La6PS5 [C2/m]
functional: PBEsol
remark: without LO-TO splitting
highest Γ-point phonon frequency: 274 cm⁻¹

TlIn3ZrTe4 [P-1]
functional: PBEsol
calculated energy band gap: 0.00 eV

Sr2Ag [I4/mcm], (101) surface, 13.2 Å film
functional: v2-sregTM
work function Φ: 2.64 eV

trirutile NiTa2O6, (001) facet, 18.0 Å thick film
functional: EV93
electron affinity: 5.29 eV

Ta6GeSe11 [P31m], middle pair
functional: r2SCAN+D3(BJ)
density of electronic states g(E) within roughly 0.4 eV on either side of the Fermi level: 0.656 states/eV per atom
energy of the pair relative to the two isolated defects: 0.085 eV

Fe3Ge [Pm-3m], Zn substituting for Ge, 12.5% Zn
functional: r2SCAN
density of electronic states g(E) within roughly 0.4 eV on either side of the Fermi level: 0.466 states/eV per atom
spin polarization around the Fermi energy: -5.27 %
total magnetic moment per cell: 61.24 μ_B
largest local spin magnetic moment μ_spin: 2.713 μ_B

Ir3ZnGa2 [P4/mmm], Ni substituting for Zn, 1 in 4
functional: PBEsol
density of electronic states g(E) within roughly 0.4 eV on either side of the Fermi level: 0.336 states/eV per atom
spin polarization around the Fermi energy: -10.68 %
total magnetic moment per cell: 0.864 μ_B
largest local spin magnetic moment μ_spin: 0.514 μ_B

In4N3As [P3m1], neutral N vacancy (site 1 of 3), 32-atom cell, from the pure elements
functional: vdW-DF3-opt2
E_form: 1.07 eV

Ti2NiAl3 [P6_3/mmc]
functional: PBEsol+DMFT
max. long-lived d moment (PM state): 0.423 μ_B
maximum equal-time d-shell moment: 1.681 μ_B
m*/m_band: 1.336

ordered Hf4.5Ti0.5In [P4/mmm], neutral interstitial hydrogen, 24-site supercell, all Δμ = 0 relative to the elemental phases
functional: PBEsol
E_form: -0.76 eV

La2NiGeO6 [C2/m], Si substituting for Ge, 1 in 4
functional: r2SCAN
remark: not the ground state
total magnetic moment per cell: 8 μ_B
largest local spin magnetic moment μ_spin: 1.677 μ_B

VNi5 [C2/m], (110) surface, 12.5 Å film
functional: HSE06
work function Φ: 4.72 eV